SnSi15 (P3m1), neutral Si vacancy (site 2 of 15), 64-atom cell; DFT-PBEsol; density of states within about 0.4 eV of the Fermi level 0.108 states/eV per atom
tetragonal ZnPd2Fe (P4/mmm), (110) face, film 3.9 angstroms in thickness; WC; density of states within about 0.2 eV of the Fermi level 0.812 states/eV per atom; spin polarisation near the Fermi level -62.62 %; largest spin moment on one atom 3.182 μB